Simulation summary

| crystal | case | functional | remark | midgap formation energy [eV] | thermodynamically stable charge state at E_F = E_VBM + E_g/2 [e] | formation energy at the VBM for charge state 0 [eV] | formation energy at the VBM for charge state -1 [eV] |
|---|---|---|---|---|---|---|---|
| alpha-germanium selenide | Sb_{Se}, with the pure elements as reservoirs | hybrid DFT (HSE06) | not checked against measurements | 1.32 | -1 | 1.72 | 2.00 |